First-principles data

crystal & space group & functional & result \\
\hline
orthorhombic Nb2CaS4 & Pbcm, #57 & r2SCAN & mean atomic volume 19.9 A^3/atom \\
tetragonal Be3Pd & I4/mmm, #139 & r2SCAN & net magnetic moment μ 0.00 μB/atom \\
rhombohedral Pb2O3 & R-3, #148 & derived from G₀W₀@r²SCAN (with r²SCAN's spin-orbit coupling added) & theoretical absolute deviation of the G0W0 bandgap with spin-orbit coupling from 2.3 eV 0.46 eV \\
tetragonal ReThBN & P4/nmm, #129 & r2SCAN & mass density 13.14 g/cm3; energy relative to competing phases 62 meV per atom; cohesive energy per atom 7.05 eV per atom; D(EF) 0.36 per eV per atom \\
rhombohedral Ti2ZnCaO6 & R3, #146 & r2SCAN & mean atomic volume 10.9 A^3/atom \\
tetragonal AgGeBSe4 & I-4, #82 & r²SCAN+rVV10 & theoretical VBM–CBM gap 1.72 eV \\
orthorhombic AlCu2Y2 & Cmmm, #65 & r2SCAN & theoretical VBM–CBM gap 0.00 eV \\
tetragonal TlLiSe2 & I-4m2, #119 & r²SCAN+rVV10 & formation energy -0.61 eV per atom \\